{"compound": "CaCo2As2", "space_group": "I4/mmm, no. 139", "system": "neutral vacant arsenic site (Va(As)), 25-atom supercell", "method": "PBEsol", "mean radial shift ⟨Δr⟩ of the defect's first neighbours (negative if inward) [Å]": 0.014, "max. displacement of host atoms [Å]": 0.108}
{"compound": "SrMgSe2", "space_group": "R-3m, no. 166", "system": "neutral vacant magnesium site (Va(Mg)), -1.5% biaxial strain in the (0001) plane (cubic {111}), 28-atom supercell", "method": "PBEsol", "mean radial shift ⟨Δr⟩ of the defect's first neighbours (negative if inward) [Å]": 0.133, "max. displacement of host atoms [Å]": 0.150}
{"compound": "Hf2ZrTiN4", "space_group": "R3m, no. 160", "system": "neutral titanium-on-hafnium antisite defect (Ti(Hf)) (site 2 of 2), 32-atom supercell", "method": "PBEsol", "mean radial shift ⟨Δr⟩ of the defect's first neighbours (negative if inward) [Å]": -0.020, "max. displacement of host atoms [Å]": 0.028}
{"compound": "Al2CO", "space_group": "P-6m2", "system": "neutral O vacancy, 32-atom cell", "method": "r2SCAN", "mean radial shift ⟨Δr⟩ of the defect's first neighbours (negative if inward) [Å]": -0.032, "max. displacement of host atoms [Å]": 0.060}
{"compound": "LaPdCu4", "space_group": "R3m, no. 160", "system": "neutral vacant palladium site (Va(Pd)), 24-atom supercell", "method": "PBEsol", "mean radial shift ⟨Δr⟩ of the defect's first neighbours (negative if inward) [Å]": -0.005, "max. displacement of host atoms [Å]": 0.211}
{"compound": "TiTaNbC3", "space_group": "I4mm, no. 107", "system": "neutral vacant carbon site (Va(C)) (next to 1 Nb, 4 Ta and 1 Ti), 30-atom supercell", "method": "r2SCAN", "mean radial shift ⟨Δr⟩ of the defect's first neighbours (negative if inward) [Å]": 0.086, "max. displacement of host atoms [Å]": 0.100}
{"compound": "ordered AlSe0.25S0.75", "space_group": "P3m1, no. 156", "system": "neutral vacant aluminum site (Va(Al)) (site 3 of 4), 32-atom supercell", "method": "PBE+D3(BJ)", "mean radial shift ⟨Δr⟩ of the defect's first neighbours (negative if inward) [Å]": -0.635, "max. displacement of host atoms [Å]": 1.253}
{"compound": "ordered InP0.2As0.8", "space_group": "Cm, no. 8", "system": "neutral vacant indium site (Va(In)) (site 4 of 5), 30-atom supercell", "method": "r2SCAN", "mean radial shift ⟨Δr⟩ of the defect's first neighbours (negative if inward) [Å]": -0.218, "max. displacement of host atoms [Å]": 0.242}